Simulation summary

- cubic MnNi7 (Fm-3m): r2SCAN rigidity modulus 102 GPa, modulus of elasticity 263 GPa
- hexagonal LiNbB4 (P6/mmm): r2SCAN rigidity modulus 121 GPa, modulus of elasticity 287 GPa
- orthorhombic TaPd2 (Immm): r2SCAN rigidity modulus 78 GPa, modulus of elasticity 210 GPa
- rhombohedral Ir7Pt (R-3m): r²SCAN+rVV10 rigidity modulus 215 GPa, modulus of elasticity 542 GPa
- GaTiOF5 (P1): r2SCAN rigidity modulus 45 GPa, modulus of elasticity 89 GPa
- rhombohedral Li5CuAl2 (R3m): r2SCAN rigidity modulus 24 GPa, modulus of elasticity 61 GPa
- ErFeAl (Amm2): r2SCAN rigidity modulus 60 GPa, modulus of elasticity 146 GPa
- tetragonal germanium ditelluride (GeTe2) (I-42d): r2SCAN rigidity modulus 9 GPa, modulus of elasticity 22 GPa
- CuTi2O2(PO4)2 (P21/c): r²SCAN+U rigidity modulus 45 GPa, modulus of elasticity 120 GPa
- orthorhombic RbCu5S3 (Pmma): r2SCAN rigidity modulus 9 GPa, modulus of elasticity 26 GPa
- tetragonal MgPd2In3 (P-4m2): r2SCAN rigidity modulus 24 GPa, modulus of elasticity 65 GPa
- tetragonal Fe13Co3 (P4/mmm): r2SCAN rigidity modulus 90 GPa, modulus of elasticity 233 GPa
- orthorhombic La2Al4O9 (Pbam): r2SCAN rigidity modulus 75 GPa, modulus of elasticity 190 GPa
- YPt2Au3 (P6/mmm): r2SCAN rigidity modulus 50 GPa, modulus of elasticity 135 GPa
- orthorhombic Y6Ga2Al (Immm): r2SCAN rigidity modulus 40 GPa, modulus of elasticity 98 GPa
- IrAl2Si2 (C2/m): r2SCAN rigidity modulus 67 GPa, modulus of elasticity 175 GPa